alpha-quartz SiO2 (P3221), N on O's site next to a vacancy of O, in its lowest form at each charge by HSE06 hybrid DFT (remark: not checked against measurements) -> gradient of formation energy against tensile biaxial strain, (001) plane, charge -1, p-type limit (EF at VBM) -1 meV/%, strain derivative of the defect formation energy for uniaxial stress along [100] (tensile strain positive), charge state -1, EF at the VBM, minimum over defect orientations -28 meV/%, maximum strain derivative of the defect formation energy over orientations, uniaxial tension along [100], charge state -1, Fermi level at the VBM 37 meV/%
corundum (aluminum(III) oxide), phosphorus dopant on an aluminum site, minimum-energy configuration at every charge state by r2SCAN meta-GGA (remark: the supercell may bias an open shell's anisotropy; not checked against measurements) -> gradient of formation energy against tensile biaxial strain, (001) plane, charge -1, p-type limit (EF at VBM) -388 meV/%, slope of defect formation energy vs. tensile strain, uniaxial stress along [100], charge -1, Fermi level at the valence band edge -137 meV/%
indium gallium zinc oxide (P2/m, monoclinic), hydrogen interstitial complexed with a zinc-on-gallium antisite defect, cation-ordered structure, lowest-energy configuration for each charge state by DD-r2SCAN (remark: the supercell may bias an open shell's anisotropy; not checked against measurements) -> gradient of formation energy against tensile biaxial strain, (001) plane, charge +1, p-type limit (EF at VBM) 28 meV/%, slope of defect formation energy vs. tensile strain, uniaxial stress along [100], charge +1, Fermi level at the valence band edge 6 meV/%
rocksalt magnesium monoxide, iron dopant on a magnesium site, minimum-energy configuration at every charge state by DD-r2SCAN (remark: the supercell may bias an open shell's anisotropy; not checked against measurements) -> gradient of formation energy against tensile biaxial strain, (001) plane, charge +1, p-type limit (EF at VBM) -9 meV/%, slope of defect formation energy vs. tensile strain, uniaxial stress along [110], charge +1, Fermi level at the valence band edge -4 meV/%
monoclinic gallium sesquioxide, silver dopant on a gallium site, minimum-energy configuration at every charge state by r2SCAN meta-GGA (remark: the supercell may bias an open shell's anisotropy; not checked against measurements) -> gradient of formation energy against tensile biaxial strain, (001) plane, charge +1, p-type limit (EF at VBM) -70 meV/%, slope of defect formation energy vs. tensile strain, uniaxial stress along [100], charge +1, Fermi level at the valence band edge 18 meV/%
m-hafnium(IV) oxide, carbon dopant on an oxygen site complexed with a carbon dopant on an oxygen site, minimum-energy configuration at every charge state by r2SCAN meta-GGA (remark: the supercell may bias an open shell's anisotropy; not checked against measurements) -> gradient of formation energy against tensile biaxial strain, (001) plane, charge +1, p-type limit (EF at VBM) -62 meV/%, slope of defect formation energy vs. tensile strain, uniaxial stress along [100], charge +1, Fermi level at the valence band edge -44 meV/%